DFT results

According to r2SCAN+rVV10, NbS4Tl3 (space group I-43m, No. 217) has a V/N of 27.9 A^3/atom.